Crystal	Space group	System	Functional	Remark	Result
ordered CsI₀.₅Br₁.₅	Cm	-	DFT (PBEsol)	doubtful	harmonic mean of the directional hole effective masses 0.934 m_0
(100) LaIrSbO surface	P4/nmm	10.5 Å slab	DFT (r2SCAN)	-	mean nearest-neighbour distance 2.448 Å; geometric slab thickness excluding atomic radii 9.103 Å; minimum nearest-neighbour distance 2.337 Å
PdPt₂NiGe₂	P3m1	-	MACE-MPA-0 (machine-learned potential)	-	mean atomic volume 15.3 Å3/atom
Na2CrO4	I-42m	(100) surface, 5.5 Å film	WC	-	CBM depth below vacuum 2.88 eV